| Crystal | Symmetry | System | Theory | Remark | Result | measured |
|---|---|---|---|---|---|---|
| TiO₂ | P3₁21, #152 | +0.5% [112̄0] uniaxial strain | rigid-ion Morse (force field) | - | strain energy E_s 0.093 meV per atom; σ_uniaxial (tensile > 0) 0.320 GPa | - |
| GeTeS₄ | Cmmm, #65 | - | DFT-PBEsol | - | density 4.090 g cm⁻³; average nearest-neighbor distance ⟨d_NN⟩ 2.454 Å; lattice constant a 8.483 Å; length of lattice vector b 8.639 Å; length of lattice vector c 3.639 Å; mean first-shell distance at the S site 2.612 Å | - |
| rock-salt CdS | Fm3̄m, #225 | - | r²SCAN+D3(BJ) | - | energy difference ΔE with respect to the wurtzite phase 47.59 meV per atom | - |
| polarite (BiPd) | - | - | DFT-r2SCAN | - | calculated band gap E_g 0.00 eV | band gap = 0 eV (orthorhombic, a metal, no gap) |
| CuGaAsBr | I2₁2₁2₁, #24 | - | PET-OMAD-S+D3(BJ) (machine-learned potential) | - | mean atomic volume 22.2 Å3/atom | - |
| VAlO₃ | R32, #155 | +2% [112̄0] uniaxial strain | MACE-MPA-0 (machine-learned potential) | - | strain energy E_s 2.641 meV per atom; σ_uniaxial (tensile > 0) 4.408 GPa | - |
| Fe2PF | R-3m | on the lattice of Co2PF | DFT-PBEsol | doubtful | total magnetic moment per atom 0.42 μB/atom | - |
| MgCdZn₂Te₄ | P3m1, #156 | - | DFT-PBEsol | doubtful: it includes the strain energy of another functional's geometry | heat of formation -0.46 eV per atom | - |